First-principles data

r2SCAN run on La2CoSn4 (Amm2) finished: shear modulus = 36 GPa, Young's modulus = 90 GPa
r2SCAN run on calcium magnesium beryllium phosphide (CaMgBe4P4) (P2/m, monoclinic) finished: magnetic moment = 0.00 μB per atom
r2SCAN run on Rb2K2TiSiF12 (P-3m1, trigonal) finished: density = 3.45 g/cm³, energy above competing phases = 12 meV/atom, cohesive energy = 4.75 eV/atom
r2SCAN run on sodium cobalt aluminum oxide (Na2CoAlO4) (P2/c, monoclinic), (011) facet, spin-restricted finished: surface energy = 1.58 J/m²
r2SCAN+rVV10 run on Pd-Sn-Bi compound Pd2SnBi2 (C2/m, monoclinic) finished: formation energy = -0.30 eV per atom
r2SCAN run on CoAlB3O7(OH) (Fmm2, orthorhombic) finished: bulk modulus = 255 GPa
HSE06 fit to orders run on Na3FeSc2Ir2O9 (P-6m2, hexagonal), transition: Néel finished: Curie-Weiss temperature by the fit to orders in HSE06 = -1447 K
r2SCAN+U run on Ni3ZrO5 (Cmcm) finished: largest atomic moment = 1.67 μB, magnetisation = 0.00 T, lead of parallel spins over the best other order = -65 meV per magnetic atom
r2SCANh run on vanadium molybdenum oxide (V2MoO6) (P42/mnm, tetragonal) finished: volume = 10.4 Å³ per atom
r2SCAN+U run on copper iron scandium oxide (CuFeSc2O5) (Pna21, orthorhombic) finished: density = 4.66 g/cm³, energy above competing phases = 107 meV/atom
r2SCAN+DMFT at 600 K with a fixed double counting run on Co8GeS8 (Fm-3m, cubic), double counting: fixed, bands: r2scan, kelvin: 600 finished: magnetic ions' share of the states at the poorer edge of the gap by DMFT, taken as 0 if there is no gap or a wide band sets it = 0.00 %
HSE06+D3 run on gold ruthenium fluoride (AuRuF7) (P21/m, monoclinic) finished: computed band gap = 2.12 eV
r2SCAN+rVV10 run on Ga2SiTe5 (Cc, monoclinic) finished: formation energy = -0.25 eV per atom
r2SCAN run on zirconium boride (ZrB) (Cmcm, orthorhombic) (remark: the magnetic order is undecided) finished: largest atomic moment = 0.09 μB, magnetisation = 0.10 T, size of the spin polarisation at Fermi level = 33 %, lead of parallel spins over the best other order = 3.1 meV per magnetic atom
r2SCAN+rVV10 run on W2Te3 (P4/nmm) finished: volume = 25.9 Å³ per atom
r2SCAN+rVV10 run on potassium titanium telluride (KTiTe2) (R-3m, rhombohedral), (10-14) facet finished: surface energy = 0.28 J/m²
r2SCAN+rVV10 run on Sb2Po2Te (R-3m) finished: volume = 34.0 Å³ per atom
r2SCAN run on tungsten rhenium carbide (W3Re5C8) (P-6m2, hexagonal) finished: bulk modulus = 424 GPa
r2SCAN run on CaAlSi4N7 (P63mc) finished: computed band gap = 2.82 eV
r2SCAN run on tantalum tungsten nitride (TaW2N5) (Pbca, orthorhombic) finished: density = 12.16 g/cm³, energy above competing phases = 23 meV/atom, cohesive energy = 6.73 eV/atom
HSE06, with r2SCAN's spin-orbit correction run on cadmium zinc telluride (CdZnTe2) (P-4m2, tetragonal), light: sun, lifetime: 1, gap: HSE06, bands: semilocal finished: computed band gap in the cell = 1.56 eV
r2SCAN run on La3Hf4N3 (P1) finished: formation energy = -1.14 eV per atom
r2SCAN+U run on lithium nickel ruthenium oxide (Li3Ni2RuO6) (C2, monoclinic) finished: shear modulus = 83 GPa, Young's modulus = 207 GPa
r2SCAN+U+rVV10 run on bismuth iron oxide (BiFe3O6) (C2/c, monoclinic) finished: volume = 12.4 Å³ per atom
r2SCAN run on olivine MnPO4 finished: formation energy = -2.28 eV per atom
r2SCAN+U run on SrTi11O20 (P-1) finished: magnetic moment = 0.00 μB per atom
r2SCAN run on Mn-Ni-Ir-Ga compound Mn4NiIr2Ga (I-4m2, tetragonal), (112) facet finished: surface energy = 2.04 J/m²
r2SCAN run on Pa5Se4S (R-3m, rhombohedral) finished: magnetic moment = 0.03 μB per atom
r2SCAN run on cobalt aluminum sulfide (Co2Al2S5) (C2, monoclinic) finished: computed least direct gap = 1.01 eV
r2SCAN run on Si3N4 (I-42m, tetragonal) finished: formation energy = -1.10 eV per atom; vs experiment: Si3N4 (β, P63): formation enthalpy = -827.8 kJ/mol
r2SCAN run on sodium strontium iodide (NaSrI3) (R-3, rhombohedral), (0001) facet finished: surface energy = 0.06 J/m²
r2SCAN+rVV10 run on Y3GeTaCl5 (P1, triclinic) finished: computed band gap = 0.00 eV